Q: What does DFT (PBEsol) give for the (001) surface of W2C (space group Pbcn) (10.4 Å film)?
A: The γ_surf is 3.75 J m⁻².